Simulation summary

We ran scalar-relativistic LDA on the Ca + Ba system (two neutral atoms in free space) (lowest electronic state found, relative to the separated-atom limit) (remark: not checked against measurements) and found that its interaction energy (0.25 Å apart) is 11236.6 eV, its interaction energy (0.3 Å apart) is 7231.6 eV, its interaction energy (0.35 Å apart) is 4880.4 eV, its interaction energy (0.4 Å apart) is 3437.8 eV, its interaction energy (0.45 Å apart) is 2507.1 eV and its interaction energy (0.5 Å apart) is 1862.6 eV.

We ran HSE06-D3(BJ)//r2SCAN+rVV10 on the reaction Ga(CH3)3(g) → Ga(CH3)2* + CH3* (dissociative adsorption; Ga(CH3)2 goes to the N rest atom and CH3 to the Ga adatom) at an adatom and the nearest rest atom (bare Ga and bare N) on Ga-adatom-stabilized clean GaN(000-1)-(2×2) surface (1.05 nm² surface cell) (remark: r2SCAN+rVV10 missed its lab check on barriers) and found that its activation barrier (from the adsorbed state) is 0.02 eV, its transition-state energy (relative to the separated reactants) is -2.52 eV and its reverse barrier is 1.29 eV.

When a free-standing (001) film of 6 cation layers cut from monoclinic (P21/c) ZrO2 (with 1 × (O replaced by 2 Cl) on each face per 27 Å² cell) is calculated with r2SCAN+rVV10 (remark: not checked against measurements), the surface stress along the cell's 5.13 Å edge (positive if tensile) is 0.24 N/m, the surface stress perpendicular to the cell's 5.13 Å edge (positive if tensile) is -3.57 N/m and the magnitude of the shear surface stress along the cell's 5.13 Å edge is 1.60 N/m.

We ran ωB97M-V/SMD//B3LYP-D4 with no outer waters on IrCl₂(H₂O)₄⁺ (aq) (octahedral coordination, spin singlet) and found that its HOMO energy is -9.437 eV, its LUMO energy (may be a diffuse state) is 0.162 eV, its continuum solvation energy is -371.0 kJ/mol and its dipole moment (about the center of mass) is 4.62 D.

We ran rev-vdW-DF2 on F_ad on Mo(111) and found that its zero-point energy change on adsorption is 0.04 eV, its net Bader charge on the adsorbate is -0.65 e, its work function change on adsorption (one adsorbate per 1.2 nm²) is 0.35 eV and its highest harmonic wavenumber of the adsorbate is 548 cm-1.

We ran PBE0-D3(BJ)//ωB97X-D3(BJ) on the gas-phase dissociative ionization e⁻ + LaCl3(NCMe) → LaCl2(NCMe)⁺ + Cl + 2 e⁻ (NCMe: acetonitrile) (remark: not checked against measurements) and found that its thermochemical threshold energy at 0 K is 10.35 eV.

We ran ωB97M-V//r2SCAN+rVV10 on HCl on unterminated 4H-SiC(11-20) (coverage 0.93 per nm², reacted: split into Cl (on Si) and H (on C), 1 Cl-H bond opened) (remark: the same calculation in r2SCAN+rVV10 missed its lab check; other products may be lower) and found that its reactive adsorption energy from the gas (negative if exothermic) is -3.33 eV.

We ran B2GP-PLYP-D3(BJ)//ωB97X-D3(BJ) on the gas-phase dissociative electron attachment e⁻ + MoO2Cl(OiPr) → MoO2(OiPr)⁻ + Cl (remark: not checked against measurements) and found that its thermochemical threshold energy at 0 K is 2.78 eV.

We ran RPBE on r2SCAN+rVV10 geometries on a shorted capacitor of polar (Pca21) Hf0.5Zr0.5O2 (001) between Mo(110) electrodes (8 cation planes thick, ordered alloy, bcc Mo strained to fit the film, abrupt single-domain model, polarization counted from cubic fluorite, with 1/6 O removed for each outermost cation at its top interface, polarized toward the top interface) (remark: not checked against measurements) and found that its shift of the top interface's electron barrier from the stoichiometric interface's is 0.09 eV.

We ran r2SCAN ΔSCF on r2SCAN+rVV10 geometries on a C atom (bonded to 3 H and Si; one of 3 alike) of intact adsorbed SiMe3Cl on beta-Si₃N₄ (0001) (clean surface) (surface coverage 0.67 nm⁻²) (remark: its lab check passed, but had no case like this; the surface is metastable, as it has a lower form; at best metastable, as a reacted form is lower) and found that its core-level C 1s binding energy (from the vacuum level of the adsorbate-free surface, calibrated to one measured line) is 290.61 eV.

We ran PBEsol on Hf-site Mg in O-enriched Mo(110)/m-HfO₂(010)/Mo(110) (+5.6 O/nm²) (interface #1, 3.2 Å from the electrode's outermost atomic layer, in the monoclinic phase of HfO₂, CN = 7 (O), 9.4×10¹³/cm²) (remark: one site in one model; not checked against measurements) and found that its formation energy at the electrode's Fermi level (against hcp Mg and hcp Hf) is 2.06 eV.

We ran r2SCAN with spin–orbit coupling on Ba₅Ga₅Pb [P-6m2, hexagonal] (relaxed using the r2SCAN functional) and found that its mean Fermi velocity is 4.55 ×10⁵ m/s.

When single Sc atom on freestanding monolayer 1H-MoSe₂ with one Mo and its six coordinating Se atoms removed is calculated with r2SCAN+rVV10 (remark: this method missed its lab check; may not be converged; includes a lasting relaxation of the sheet; the empty opening is metastable), the energy relative to the free atom (at the transition state for passing through) is -6.80 eV, the energy relative to bulk Sc (at the transition state for passing through) is -2.61 eV and the energy relative to an adatom on the pristine sheet (at the transition state for passing through) is -4.80 eV.

When a freestanding 0.66-nm-thick (100)-oriented thin film of cobalt monosilicide [P2₁3, cubic] (12-atomic-layer slab, both surfaces Co/Si-terminated and cut 0.87 Å above the next Co/Si layer, ordered H adlayer on the top surface at 5.2 atoms/nm²) is calculated with PBEsol on rescaled r2SCAN geometries, the density of states at the Fermi level (per atom of the conductor) is 0.841 states/(eV atom).

When the gas-phase dissociative ionization e⁻ + Si(nPr) → Si⁺ + nPr + 2 e⁻ is calculated with ωB97M-V//ωB97X-D3(BJ) (remark: not checked against measurements), the thermochemical threshold energy at 0 K is 10.76 eV.

When the etch step (*Si)2(*SiCl)GeCl + Cl2(g) → (*Si)2GeCl2 + *SiCl2 (Cl2 breaking the Ge-Si dimer bond; Ge in place of the reacting Si atom) on Si(100)-(2×1), with one Cl on each dimer atom (1.18 nm² cell) is calculated with r2SCAN+rVV10 (remark: its electronic state is in doubt), the Ge-Cl distance at the transition state (a bond that the reaction forms) is 3.66 Å, the Si-Cl distance at the transition state (a bond that the reaction forms) is 2.54 Å, the Cl-Cl distance at the transition state (a bond that the reaction breaks) is 2.34 Å, the Ge-Si distance at the transition state (a bond that the reaction breaks) is 2.53 Å and the lower bound on the transition state's imaginary frequency is 330 cm-1.

We ran LAK on r2SCAN geometries on an O atom (bonded to 2 In and 1 Ga; 2.87 Å from the defect) at interstitial H (charge -1; as H on metal; nearest metals In at 1.8 Å, In at 2.0 Å, Ga at 3.2 Å, In at 3.3 Å and Zn at 3.5 Å) in amorphous In-Ga-Zn oxide (In:Ga:Zn = 10:1:1) (remark: such values missed their lab check; a learned potential made the glass; usually not the lowest form at this charge) and found that its quadrupole coupling C_Q of ¹⁷O is 3.61 MHz.

When a vacancy of As in zinc-blende GaAs [F-43m] (charge 0, spin 1/2, about Cs symmetry, nucleus: As with 4 Ga at 2.45 to 2.49 Å, 2.49 Å from the atom with the most spin) is calculated with PBEsol on HSE06 geometries (remark: this charge is never the stable one; the isotropic part lacks core polarization; in a test radical the isotropic part was over 25% off the all-electron value), the isotropic ⁷⁵As hyperfine coupling a is 104 MHz and the axial ⁷⁵As hyperfine coupling b (A∥ = a + 2b) is 12.8 MHz.

We ran DD-PBE0 on an interstitial O2 molecule in amorphous In-Ga-Zn oxide (In:Ga:Zn = 4:1:1) (at a site beside a void where it rests at charge 0 as a triplet O2 molecule, with O bonded to no metal, and O bonded to In at 2.48 Å, Fermi level at the conduction band minimum, against O2 gas) (remark: a learned potential made the glass; not checked against measurements, and a related check on crystals missed; without dispersion; one site in one model; includes a lasting rearrangement of the glass) and found that its formation energy (charge -1) is 0.60 eV and its formation energy (charge -2) is 0.03 eV.

We ran scalar-relativistic ωB97M-V on the He + N system (two neutral atoms in free space) (lowest state found, impact parameter b = 0, vs. Ecm) (remark: not checked against measurements) and found that its distance of closest approach (at 1000 eV) is 0.1141 Å and its distance of closest approach (at 3000 eV) is 0.0505 Å.

When the elementary step HCOOH* + * → HCO* + OH* on Ru(0001) is calculated with harmonic transition-state theory on r2SCAN+rVV10//rev-vdW-DF2 (remark: the same calculation in rev-vdW-DF2 missed its lab check on barriers), the log10 of the forward rate constant in s⁻¹ (200 °C) is 10.1, the log10 of the forward rate constant in s⁻¹ (300 °C) is 10.4, the log10 of the forward rate constant in s⁻¹ (400 °C) is 10.7, the log10 of the backward rate constant in s⁻¹ (300 °C, per site at unit coverages) is 4.7 and the log10 of the reaction probability per collision from the gas (300 °C) is 0.0.

When a Cu_In center in bixbyite indium oxide (charge -1, spin 1/2, on the In site with 6 O at a mean 2.19 Å, about C2 symmetry, nucleus: In with 6 O at 2.13 to 2.27 Å, 3.41 Å from the atom with the most spin, mean of 2 alike) is calculated with PBEsol on HSE06 geometries (remark: the isotropic part lacks core polarization), the isotropic ¹¹⁵In hyperfine coupling a is -50.1 MHz and the axial ¹¹⁵In hyperfine coupling b (A∥ = a + 2b) is 0.06 MHz.

When substitutional Y on the Al site at the 180° domain wall lying in the (10-10) plane of wurtzite AlN (zigzag polarity inversion boundary (IDB*), +2% biaxial strain normal to [0001], defect charge 0 e, one defect for every 93 Å² of boundary) is calculated with LDA on r2SCAN+rVV10 geometries (remark: not checked against measurements), the binding energy to the wall (positive if they attract) is 0.164 eV and the size of its energy difference between the two domains is 0.000 eV.

When loss of F⁺ from gas-phase TeHF⁺ leaving neutral TeH is calculated with ωB97M-V//ωB97X-D3(BJ) (remark: not checked against measurements), the dissociation energy at 0 K is 11.63 eV.